Simulation summary

Rb3Cl2Br in P-3m1 by TPSS (remark: doubtful) => harmonic average of the effective mass of holes over crystal directions 2.663 m_e
monoclinic Al3 In1 S1 Te5 in #8 by LDA => harmonic average of the effective mass of holes over crystal directions 0.419 m_e
C2H4N2S2 in P21/c, at 1 GPa by vdW-DF2 (remark: doubtful) => harmonic average of the effective mass of holes over crystal directions 2.558 m_e
monoclinic C6 Cl4 O2 in #14, +1.5% (001) biaxial strain by HSE06+D3 (remark: doubtful) => harmonic average of the effective mass of holes over crystal directions 2.672 m_e
triclinic C4H10Se in #1 by TASK => harmonic average of the effective mass of holes over crystal directions 4.437 m_e
orthorhombic Ga1 N1 O1 Zn1 in #29, uniaxial strain ε = -1.5% along [100] by r2SCAN => harmonic average of the effective mass of holes over crystal directions 0.514 m_e, total energy per atom referenced to zero strain 1.721 meV per atom, axial stress under uniaxial loading (tensile positive) -3.064 GPa
monoclinic cadmium tantalum nitride Cd2TaN3 in #12, uniaxial strain ε = +0.8% along [100] by r2SCAN (remark: doubtful) => harmonic average of the effective mass of holes over crystal directions 0.604 m_e
monoclinic Hf1 S3 Se3 Zr2 in #8, biaxially strained by +1.6% in the (001) plane, cell otherwise fixed by r2SCAN+rVV10 => harmonic average of the effective mass of holes over crystal directions 0.755 m_e
trigonal ZnTiN2 (zinc titanium nitride) in #156 by TASK => harmonic average of the effective mass of holes over crystal directions 0.420 m_e
tetragonal HfSiO4 (hafnium silicate) in #141, +1% [001] uniaxial strain, lateral dimensions fixed by HSE06 (remark: doubtful: two programs disagree under PBEsol) => harmonic average of the effective mass of holes over crystal directions 2.200 m_e
C4H6O2 in Fdd2, at 2 GPa by r2SCAN => harmonic average of the effective mass of holes over crystal directions 3.714 m_e
Pb2 Se1 Te1, two-dimensional crystal, constrained to the Sn2SeTe lattice by PBEsol => harmonic average of the effective mass of holes over crystal directions 0.109 m_e